Computed values

We ran DFT-r2SCAN on carbon [Fd-3m] (stretched equally in all directions within (110), thickness unconstrained) and found that its out-of-plane strain at 12% biaxial strain is -0.7 %, its out-of-plane strain at 14% biaxial strain is -0.8 %, its out-of-plane strain at 16% biaxial strain is -1.0 %, its out-of-plane strain at 18% biaxial strain is -1.2 % and its out-of-plane strain at 20% biaxial strain is -1.6 %.

When titanium disilicide [Fddd] (C54 phase, b < a < c, (001)[110] shear, all other stress components relaxed) is calculated with DFT-r2SCAN, the strain perpendicular to the slip plane at a shear strain of 1.4% is 0.0 %, the strain perpendicular to the slip plane at a shear strain of 3.5% is 0.0 %, the strain perpendicular to the slip plane at a shear strain of 7% is 0.1 %, the strain perpendicular to the slip plane at a shear strain of 10.5% is 0.2 %, the strain perpendicular to the slip plane at a shear strain of 14% is 0.5 % and the strain perpendicular to the slip plane at a shear strain of 17.5% is 1.0 %.

We ran DFT-r2SCAN on SiO2 [P3121] (α-quartz structure, in biaxial tension in (11-20), equal strains in the plane, free along its normal) and found that its out-of-plane strain at 0.8% biaxial strain is -0.2 %, its out-of-plane strain at 2% biaxial strain is -0.3 %, its out-of-plane strain at 4% biaxial strain is -0.1 %, its out-of-plane strain at 4.5% biaxial strain is 0.0 %, its out-of-plane strain at 5% biaxial strain is 0.2 % and its out-of-plane strain at 6% biaxial strain is -0.5 %.

When indium phosphide [F-43m] (shear plane (111), shear direction [11-2], constant isotropic confining pressure 4 GPa, all other stresses relaxed, stress and strain zeroed after pressurization) is calculated with DFT-r2SCAN, the strain perpendicular to the slip plane at a shear strain of 1.4% is 0.0 %, the strain perpendicular to the slip plane at a shear strain of 3.5% is 0.0 %, the strain perpendicular to the slip plane at a shear strain of 7% is 0.0 %, the strain perpendicular to the slip plane at a shear strain of 10.5% is 0.0 %, the strain perpendicular to the slip plane at a shear strain of 14% is -0.1 % and the strain perpendicular to the slip plane at a shear strain of 17.5% is -0.3 %.